formula & symmetry & case & functional & remark & result \\
\hline
hexagonal VReS4 & P-6m2 & - & PBE+D3(BJ) & - & N(E) within ~0.4 eV of E$_F$ 0.734 states/eV per atom \\
2H-tantalum disulphide & - & Bi atom occupying a S lattice site, 1 out of 16 & optB88-vdW & - & N(E) within ~0.4 eV of E$_F$ 0.575 states/eV per atom \\
PdPt$_3$SiGe$_3$ & #107 & - & PBE & - & N(E) within ~0.4 eV of E$_F$ 0.220 states/eV per atom; alloy formation enthalpy from the I4mm parent compounds Pd$_4$SiGe$_3$ and Pt$_4$SiGe$_3$ -2.092 meV atom⁻¹ \\
NbMoSe4 & P-6m2 & V substituting for Mo, 1 in 4 & GFN1-xTB (tight binding) & doubtful: it relaxed to a cell whose proportions differ from the given one's by over 8% & N(E) within ~0.4 eV of E$_F$ 0.769 states/eV per atom \\
W3MoGeSi7 & Pmm2 & - & PBE & - & N(E) within ~0.4 eV of E$_F$ 0.139 states/eV per atom \\
Sn2PbSiGe4 & Pm & - & PBEsol & - & N(E) within ~0.4 eV of E$_F$ 0.136 states/eV per atom \\
TiSi (titanium monosilicide) & #65 & Zr atom occupying a Ti lattice site, 1 out of 16 & PBE & - & N(E) within ~0.4 eV of E$_F$ 0.588 states/eV per atom \\
NbMoS$_4$ (niobium molybdenum sulfide) & #187 & In atom occupying a Nb lattice site, 1 out of 4 & LDA & - & N(E) within ~0.4 eV of E$_F$ 0.299 states/eV per atom \\